Within DD-RSH-CAM, B on the In site in Al3InAs4 in P-43m (chemically ordered alloy) is found to have an only stable charge state q of 0.00 e.
Be on the Zn site in zincblende ZnS in F-43m was studied in r²SCAN with HSE06 band edges, where its only stable charge state q equals 0.00 e.
Interstitial Ar in AlGaSb2 in P-4m2 (chemically ordered alloy) was studied in r²SCAN+rVV10 with HSE06 band edges (remark: a lower state may be missing), where its only stable charge state q equals 0.00 e.
Interstitial Ar in WO3 in P21/c was studied in r²SCAN with HSE06 band edges (remark: a lower state may be missing; the carriers may be the host's own; a further charge may be stable), where its only stable charge state q equals 0.00 e.
Co on the Zn site in Zn7MgSe8 in F-43m (chemically ordered alloy, 4b site, 4 Se neighbors, mean bond length 2.47 Å) was studied in DD-RSH-CAM (remark: this method missed its lab check), where its only stable charge state q equals 0.00 e.
Within r²SCAN with HSE06 band edges, Sb on the P site in Al3GaP4 in P-43m (chemically ordered alloy) is found to have an only stable charge state q of 0.00 e.
Within DFT-HSE06, interstitial Na in CdMg3Te4 in P-43m (chemically ordered alloy) (remark: the carriers may be the host's own; a lower state may be missing; a further charge may be stable; this method missed its lab check) is found to have an only stable charge state q of 1 e.
Sb on the Bi site in α-Bi2Se3 was studied in DD-RSH-CAM (remark: this method missed its lab check), where its only stable charge state q equals 0.00 e.
Within DFT-HSE06, interstitial Li in monoclinic As2Se3 (remark: the carriers may be the host's own; a lower state may be missing; a further charge may be stable; this method missed its lab check) is found to have an only stable charge state q of 1 e.
Mg on the Ge site in Ge4Se3S in P-1 (ordered alloy, Wyckoff 2i, site coordination 1 S + 2 Se, d_avg = 2.53 Å) was studied in r²SCAN+rVV10 with HSE06 band edges, where its only stable charge state q equals 0.00 e.
Bi on Sb's site in rhombohedral Sb2Te3 in R-3m was studied in DD-RSH-CAM (remark: this method missed its lab check), where its only stable charge state q equals 0.00 e.
Sc on the Y site in Al3YN4 in Cm (chemically ordered alloy) was studied in r²SCAN with HSE06 band edges, where its only stable charge state q equals 0.00 e.